First-principles data

Task: estimate the DFT (r2SCAN) result for Mg2Ga5 [I4/mmm].
Answer: logarithmic average phonon frequency ω_log in r2SCAN 13.8 meV and r2SCAN-calculated λ × mean-squared phonon energy 112 meV²